Computed values

Q: What does DFT (LDA) give for a sheet of IrSnSe4 (C2/m) (1 layer)?
A: The theoretical energy band gap is 0.00 eV.

Q: What does DFT-HSE06 give for the Sc₂SiSe (0 0 1) surface (Cmcm, No. 63) (3.7 Å thick)?
A: The theoretical energy band gap is 0.00 eV.

Task: estimate the DFT-PBEsol result for the Au₃Sn₂Sb₂ (1 1 0) surface (C2/m, No. 12) (8.1 Å thick).
Answer: theoretical energy band gap 0.00 eV

Task: estimate the DFT-r2SCAN result for the NbWPd₂Si₂ (0 1 0) surface (P2₁/m, No. 11) (3.7 Å thick).
Answer: theoretical energy band gap 0.00 eV

Task: estimate the HSE06+D3(BJ) result for a two-dimensional (2D) nanosheet of TaSe₂ (R3̄m, No. 166) (4L).
Answer: theoretical energy band gap 0.00 eV
In experiments on bulk TaSe2 (2H, P63/mmc), the band gap is 0 eV (a metal, no gap).

Q: What does DFT-HSE06 give for the PdZn₅ (101̄0) surface (P6̄2m, No. 189) (8.2 Å thick)?
A: The theoretical energy band gap is 0.00 eV.

Q: What does DFT-HSE06 give for BaSr2Sc2O6 (I4/mmm)?
A: The theoretical energy band gap is 3.38 eV.

Task: estimate the DFT-HSE06 result for the Sc₅PtAu₄ (1 0 1) surface (P4/mmm, No. 123) (13.2 Å thick).
Answer: theoretical energy band gap 0.00 eV

Task: estimate the r²SCAN+rVV10 result for the Sc₅Co₂ (0 0 1) surface (C2/c, No. 15) (6.3 Å thick).
Answer: theoretical energy band gap 0.00 eV

Q: What does DFT-PBEsol give for the Mo₂As₃ (1 0 0) surface (P2₁/m, No. 11) (12.0 Å thick)?
A: The theoretical energy band gap is 0.00 eV.

Q: What does WC give for HfTi2Cu3Ga3 (Amm2)?
A: The theoretical energy band gap is 0.00 eV.

Task: estimate the DFT-r2SCAN result for the (110) surface of Hg2SeTe (Pmn21) (12.0 Å film).
Answer: theoretical energy band gap 1.37 eV

Task: estimate the DFT-HSE06 result for a film with its surfaces parallel to the (101̄0) planes of ScRuIn (~11 Å thick, indexed on the ordered crystal's axes, outermost In replaced by Cd).
Answer: theoretical energy band gap 0.00 eV

Task: estimate the DFT (LDA) result for the Rb₄IrO₄ (1 0 0) surface (I4/m, No. 87) (12.2 Å thick) (remark: not the ground state; doubtful: the gap is so narrow that the bands may be crossed or inverted).
Answer: theoretical energy band gap 0.12 eV

Task: estimate the DFT-HSE06 result for the IrRh₂Ni₂Al₅ (112̄0) surface (R3m, No. 160) (8.3 Å thick).
Answer: theoretical energy band gap 0.00 eV

Q: What does WC give for VFe4AlSi2 (R-3m)?
A: The theoretical energy band gap is 0.29 eV.

Task: estimate the rev-vdW-DF2 result for ordered TiSe₀.₅S₂.₅ (Pm, No. 6).
Answer: theoretical energy band gap 0.23 eV

Q: What does PBEsol+DMFT give for TiNiO₃ (R3c, No. 161) (remark: not the ground state)?
A: The theoretical energy band gap is 3.23 eV.

Q: What does HSE03 give for Ca₂Ni₂Zn (Immm, No. 71)?
A: The theoretical energy band gap is 0.00 eV.

Q: What does DFT-HSE06 give for In₃GaAl₄N₆P₂ (Cm, No. 8)?
A: The theoretical energy band gap is 0.45 eV.

Task: estimate the DFT-HSE06 result for Mn₈Os₂SiGe (C2/m, No. 12).
Answer: theoretical energy band gap 0.00 eV

Q: What does DFT-HSE06 give for Cs₂N₃Br (P4/mbm, No. 127)?
A: The theoretical energy band gap is 5.19 eV.

Task: estimate the HSE12s result for NbMoW6 (Pmmm).
Answer: theoretical energy band gap 0.00 eV

Q: What does r²SCAN+D3(BJ)-ATM give for the LaIrSbO (1 0 1) surface (P4/nmm, No. 129) (7.6 Å thick)?
A: The theoretical energy band gap is 0.00 eV.

Q: What does HISS give for YTi2Ni9 (R-3m)?
A: The theoretical energy band gap is 0.00 eV.

Q: What does WC give for body-centered cubic Ag?
A: The theoretical energy band gap is 0.00 eV.
Experimentally, Ag (Fm-3m) has a band gap of 0 eV (a metal, no gap).

Task: estimate the DFT-HSE06 result for B1 CdS.
Answer: theoretical energy band gap 1.23 eV
Experimentally, CdS (P63mc) has a band gap of 2.4 eV (bulk).

Task: estimate the DFT-HSE06 result for the Cu₃Al₄ (112̄0) surface (R3̄m, No. 166) (5.6 Å thick).
Answer: theoretical energy band gap 0.00 eV

Q: What does HSE12 give for CsHgBrI2 (P21/m)?
A: The theoretical energy band gap is 3.42 eV.

Q: What does TPSSh give for Rb₂BaCd₂S₄ (C2/m, No. 12)?
A: The theoretical energy band gap is 2.60 eV.

Task: estimate the DFT-HSE06 result for TaVSi (P-62m).
Answer: theoretical energy band gap 0.00 eV

Q: What does DFT-HSE06 give for a film with its surfaces parallel to the (001) planes of YPt₄Ge (~14 Å thick, indexed on the ordered crystal's axes, outermost Y replaced by La)?
A: The theoretical energy band gap is 0.00 eV.